Simulation summary

We ran DFT-r2SCAN on an O vacancy with added H near the interface of amorphous Al2O3 on β-Ga2O3(-201) (5.0 Å into the amorphous Al2O3 from interface 1) (remark: one site in one model; a lower structure may be missing; the passivant doesn't stay bonded at the defect; not checked against measurements) and found that its binding energy (positive if bound) relative to interstitial H 5.3 Å into the amorphous Al2O3 (Fermi level at the VBM of β-Ga2O3) is -1.28 eV and its binding energy (positive if bound) relative to interstitial H 5.3 Å into the amorphous Al2O3 (Fermi level at mid-gap of β-Ga2O3) is -1.28 eV.